cubic In<sub>4</sub>AsP<sub>3</sub> in P-43m, iodine incorporated on the phosphorus sublattice (I<sub>P</sub>), an ordered alloy
functional: r2SCAN+rVV10 with HSE06 band edges
remark: a further charge may be stable
maximum stable charge state, q<sub>max</sub>: 2 e
lowest stable charge state: 0.00 e

cubic BN, chromium incorporated on the boron sublattice (Cr<sub>B</sub>), net spin 3 μB at charge 0 and 4 μB at charge -1
functional: DFT (r2SCAN)
remark: such values missed their lab check
PL FWHM (0 K, hole capture, initial charge -1): 0.51 eV

2H-MoTe2 in P63/mmc, Sc on Mo's site
functional: r2SCAN+rVV10
remark: the spin is unsure
number of unpaired electrons (q = -1): 2
number of unpaired electrons (q = -2): 1
number of unpaired electrons (q = -3): 0.0
μ_Sc in the PAW sphere at defect charge state q = -1: 0.08 Bohr magnetons
μ_Sc in the PAW sphere at defect charge state q = -2: 0.04 Bohr magnetons

GaMe3 adsorbed on bare Si(111), with adatoms and rest atoms (2×2), coverage 0.65 per nm², intact
functional: HSE06-D3//r2SCAN+rVV10
remark: the same calculation in r2SCAN+rVV10 missed its lab check; at best metastable, as a reacted form is lower in r2SCAN+rVV10
adsorption energy E<sub>ads</sub> (negative = exothermic): -1.11 eV

CHC on N-precovered Rh(111) (6.0 N/nm²), 1.01 nm² cell
functional: RPBE//rev-vdW-DF2
remark: the same calculation in rev-vdW-DF2 missed its lab check on clean surfaces; the layer has a lower arrangement that the search missed
formation energy with CH<sub>4</sub>(g) and H<sub>2</sub>(g) as reference states: 4.06 eV
change in adsorption energy relative to the clean surface (positive = weaker binding): 0.86 eV

BHOC(CH<sub>3</sub>)(CHC(CH<sub>3</sub>)(O))(ads) → BOC(CH<sub>3</sub>)(CHC(CH<sub>3</sub>)(O))(ads) + H(ads) on Pt(111)
functional: RPBE//rev-vdW-DF2
remark: not checked against measurements
reaction energy with each species adsorbed separately: -0.60 eV

interstitial O in amorphous In2O3, at a site where it rests at charge 0 as a peroxide ion, with O bonded to In at 2.12 Å, In at 2.20 Å, and O bonded to In at 2.17 Å, In at 2.21 Å
functional: HISS
remark: a learned potential made the glass; not checked against measurements, and a related check on crystals missed; a single hole may be bound too weakly; one site in one model; includes a lasting rearrangement of the glass
(0/−) defect level below the bottom of the conduction band: 0.31 eV
(−/2−) defect level below the bottom of the conduction band: 1.51 eV
(−/2−) defect level above the top of the valence band: 1.49 eV

α-cristobalite SiO<sub>2</sub>(101) with a surface OCH<sub>3</sub> density of 4.9 nm⁻², C atom (in C6H6N; bonded to 2 C and N) of reacted aniline (split into C7H9N (with CH3 from the slab, with no bond to the surface) and H (on O)), coverage 0.61 per nm²
functional: r2SCAN ΔSCF on r2SCAN+rVV10 geometries
remark: its lab check passed, but had no case like this; other products may be lower
C 1s binding energy (referenced to the vacuum level of the adsorbate-free surface, calibrated to one measured line): 290.31 eV